Formula; System; Theory; Remark; Result
*CHCO → *CHC + *O on Ru(0001) predosed with oxygen to 11.8 atoms nm⁻²; slab cell with a surface area of 1.02 nm²; optB88-vdW//rev-vdW-DF2; "the same calculation in rev-vdW-DF2 missed its lab check on clean surfaces' barriers; an adsorbed state may be short-lived"; activation energy (Ea) relative to the adsorbed reactant state 2.60 eV
the gas-phase dissociative electron attachment e⁻ + SnH2(NHMe2) → SnH2⁻ + HNMe2; -; PBE0-D3(BJ)//ωB97X-D3(BJ); not checked against measurements; thermodynamic threshold energy at 0 K -0.17 eV